Simulation summary

Calculations on Ti2Mo3 (R-3m) with r²SCAN (remark: doubtful) yield a Drude plasma energy (in the basal plane) of 4.147 eV.
Calculations on zinc-blende AlAs (F-43m) with PBE0 yield a computed band gap of 2.84 eV. Measurements on AlAs (F-43m) find a band gap of 2.16 eV (298 K).
Calculations on tetragonal RuMoTi2 (P4/mmm, tetragonal) with r²SCAN yield an elastic constant C13 of 128.6 GPa, an elastic constant C33 of 335.6 GPa, an elastic constant C44 of 70.85 GPa, a Drude plasma energy (mean over directions) of 6.625 eV, a Drude plasma energy (in the basal plane) of 6.844 eV and a Drude plasma energy (along c) of 6.162 eV.
Calculations on beta-tin Si (I41/amd) with PW91 yield a resistivity times mean free path, ρλ (in the basal plane) of 6.394 10⁻¹⁶ Ω m² and a resistivity times mean free path, ρλ (along c) of 6.344 10⁻¹⁶ Ω m².
With PBEsol, we obtain for tetragonal Ag2CoTi (P4mm, tetragonal) a resistivity times mean free path, ρλ (mean over directions) of 12.12 10⁻¹⁶ Ω m², a resistivity times mean free path, ρλ (in the basal plane) of 13.72 10⁻¹⁶ Ω m², a resistivity times mean free path, ρλ (along c) of 9.819 10⁻¹⁶ Ω m², a Poisson's ratio (Hill average) of 0.372, a longitudinal speed of sound in a polycrystal of 4.567 km/s and a transverse speed of sound in a polycrystal of 2.059 km/s.
With PBEsol, we obtain for cubic Sn (Fm-3m, cubic) a density of states within about 0.2 eV of the Fermi level of 0.530 states/eV per atom, a mean Fermi velocity of 15.04 10⁵ m/s, a Drude plasma energy (mean over directions) of 11.15 eV, a resistivity times mean free path, ρλ (mean over directions) of 6.208 10⁻¹⁶ Ω m² and an energy relative to the β-tin structure of 33.82 meV/atom.
Calculations on Mg2SeS (P4/mmm) with GW (G₀W₀@PBE) yield a computed band gap of 3.35 eV.
Calculations on hcp Cd with r²SCAN yield a density of states within about 0.2 eV of the Fermi level of 0.264 states/eV per atom and a mean Fermi velocity of 12.39 10⁵ m/s.
With r²SCAN, we obtain for hexagonal Li5Ba (P6/mmm, hexagonal) (remark: doubtful) an electron-phonon coupling constant λ of 0.397.
With PET-MAD-S 1.6 (machine-learned potential), we obtain for cubic CdS (F-43m, cubic) ((111) plane strained biaxially by -2.25%) an energy relative to the unstrained cell of 7.266 meV/atom and a mean in-plane stress, positive in tension of -2.088 GPa.
Calculations on tetragonal Rh2AlSc (P4/mmm, tetragonal) with PBEsol yield a density of states within about 0.4 eV of the Fermi level of 0.224 states/eV per atom, a shear modulus (Hill average) of 84.59 GPa, a Young's modulus (Hill average) of 219.5 GPa, a highest zone-centre vibration of the computed cell of 317.1 cm⁻¹, a Poisson's ratio (Hill average) of 0.297 and a longitudinal speed of sound in a polycrystal of 6.086 km/s.
Calculations on Sr2NBr (R-3m) with LDA yield a computed band gap of 1.82 eV.